Calculations on AgCl<sub>3</sub> (R-3m, no. 166) with r2SCAN+rVV10 yield a hole eff. mass (ab plane) of 1.8 mₑ and a hole effective mass along the c axis of 0.98 mₑ.
With r2SCAN+U+rVV10, we obtain for Bi<sub>2</sub>MnBr<sub>8</sub> (C2/m, no. 12) a hole effective mass along [010] of 0.74 mₑ and a hole effective mass along the c axis of 12 mₑ.
Calculations on YAgTe<sub>2</sub> (P-42<sub>1</sub>m, no. 113) with r2SCAN+rVV10 yield a hole eff. mass (ab plane) of 0.50 mₑ and a hole effective mass along the c axis of 0.36 mₑ.
With r2SCAN+U, we obtain for Sr<sub>2</sub>BiCoO<sub>6</sub> (I4/m, no. 87) a hole eff. mass (ab plane) of 0.66 mₑ.
With r2SCAN+rVV10, we obtain for CsLi<sub>2</sub>I<sub>2</sub>Cl (Cmcm, no. 63) a hole effective mass along the c axis of 0.99 mₑ, a hole effective mass along [010] of 1.1 mₑ and a hole effective mass along a of 6.5 mₑ.
Calculations on C<sub>6</sub>H<sub>12</sub>N<sub>2</sub>O<sub>5</sub> (C2/c, no. 15) with r2SCAN+rVV10 yield a hole band mass in a direction inclined at 4° to [001] of 4.2 mₑ, a hole effective mass along [010] of 14 mₑ and a hole effective mass at 4° from the normal to the bc plane of 18 mₑ.
Calculations on CsK<sub>2</sub>CrO<sub>4</sub> (I-42m, no. 121) with r2SCAN+U yield a hole eff. mass (ab plane) of 7.9 mₑ and a hole effective mass along the c axis of 7.2 mₑ.
Calculations on Pb4MgSe5 (R-3m) with r2SCAN+rVV10 yield a hole eff. mass (ab plane) of 0.16 mₑ and a hole effective mass along the c axis of 0.21 mₑ.